We ran r²SCAN on the CaAg2(CO3)2 (01-15) surface (space group R-3) (top layer O, then O and O) and found that its filled surface states above valence top is 0.39 eV and its tensile surface stress averaged over directions is 1.1 N/m.
When the (100) surface of MnSiN2 (space group Pna21) (ending in N over MnSi) is calculated with r²SCAN, the filled surface states above valence top is 0.48 eV, the empty surface states below conduction bottom is 0.58 eV and the tensile surface stress averaged over directions is -0.4 N/m.
We ran r²SCAN on the (010) surface of lithium aluminum chloride (LiAlCl4) (space group P21/c) (top layer Li, then Cl) and found that its filled surface states above valence top is 0.41 eV and its tensile surface stress averaged over directions is 0.0 N/m.
We ran r2SCAN+rVV10 on the ordered BaSe0.5S0.5 (21-34) surface (space group R-3m) (top layer Ba2SeS, then Ba2SeS) and found that its filled surface states above valence top is 0.22 eV and its tensile surface stress averaged over directions is 0.4 N/m.